{"compound": "GeSb₂Se₂Te₂", "space_group": "Cm", "system": "substitutional Bi impurity at the Te site (next to 3 Ge and 3 Sb), 1 out of 12", "method": "rVV10", "substitution energy E_sub [eV]": 0.7}
{"compound": "CdZn₃S₂Te₂", "space_group": "P4̄m2", "system": "substitutional As impurity at the S site, 1 out of 8", "method": "r2SCAN+SOC", "substitution energy E_sub [eV]": 2.0}
{"compound": "Mo₃Rh₅", "space_group": "Amm2", "system": "substitutional Mn impurity at the Mo site (site 3 of 3), 1 out of 12", "method": "DFT (r2SCAN)", "substitution energy E_sub [eV]": 0.1}
{"compound": "NaPd3Ge2", "space_group": "Imma", "system": "Au substituting for Pd (site 2 of 2), 1 in 18", "method": "DFT (PBEsol)", "substitution energy E_sub [eV]": 0.9}
{"compound": "CuAs7PS7Br", "space_group": "P21/c", "system": "Cl substituting for Br, 1 in 4", "method": "DFT-LDA", "substitution energy E_sub [eV]": -0.2}
{"compound": "copper germanium telluride (Cu₂GeTe₃)", "space_group": "Cm", "system": "substitutional C impurity at the Ge site, 1 out of 5", "method": "hybrid DFT (HSE06)", "remark": "doubtful: it includes the strain energy of another functional's geometry", "substitution energy E_sub [eV]": 3.9}
{"compound": "Bi₂Sb₄STe₈", "space_group": "P1", "system": "substitutional As impurity at the Bi site (next to 2 S and 4 Te), 1 out of 4", "method": "r2SCAN+D3(BJ)", "substitution energy E_sub [eV]": 0.8}
{"compound": "Hf3CP", "space_group": "Cmcm", "system": "S substituting for C, 1 in 6", "method": "hybrid DFT (HSE06)", "remark": "doubtful: it includes the strain energy of another functional's geometry", "substitution energy E_sub [eV]": -0.3}
{"compound": "MnNi₂Al₄", "space_group": "R3̄m", "system": "substitutional Ag impurity at the Ni site, 1 out of 8", "method": "hybrid DFT (HSE06)", "remark": "doubtful: it includes the strain energy of another functional's geometry", "substitution energy E_sub [eV]": 2.4}
{"compound": "ordered BaSe₀.₂₅Te₀.₇₅", "space_group": "Pmmm", "system": "substitutional Sb impurity at the Te site (site 2 of 2), 1 out of 12", "method": "TM", "remark": "doubtful: it includes the strain energy of another functional's geometry", "substitution energy E_sub [eV]": 2.7}
{"compound": "Pd2Te3", "space_group": "R-3c", "system": "S substituting for Te, 1 in 18", "method": "PET-OMAD-S (machine-learned potential)", "substitution energy E_sub [eV]": 0.1}
{"compound": "Ga₅AlPSb₅", "space_group": "P1", "system": "substitutional Se impurity at the Sb site (site 5 of 5), 1 out of 10", "method": "PET-OMat-S (machine-learned potential)", "substitution energy E_sub [eV]": -0.7}